First-principles data

Task: estimate the transition-state theory on r²SCAN+rVV10 (no better than guessing on published processes) result for the initial uptake of bis(acetylacetonato)dicarbonylruthenium with no inhibitor on clean Ru(0001) surface versus an a-TiO2 surface with 4.1 OH groups per nm² (P_prec = 10 Pa) (remark: this method missed its lab check on sticking probabilities; first steps on ideal surfaces, not a film's selectivity; one patch of a glass that a learned potential made; the limits are for a further step that takes 1 s or no time; this approach missed its lab check on selectivity; uptake on Ru(0001) may be too high).
Answer: lower bound on log10(r_uptake on Ru(0001) / r_uptake on TiO2) at 150 °C 0.4, lower bound on log10(r_uptake on Ru(0001) / r_uptake on TiO2) at 250 °C 1.5, lower bound on log10(r_uptake on Ru(0001) / r_uptake on TiO2) at 350 °C 2.4, maximum log10 ratio of uptake rates, Ru(0001) over TiO2, at 150 °C (upper bound) 9.8, maximum log10 ratio of uptake rates, Ru(0001) over TiO2, at 250 °C (upper bound) 10.3 and maximum log10 ratio of uptake rates, Ru(0001) over TiO2, at 350 °C (upper bound) 9.8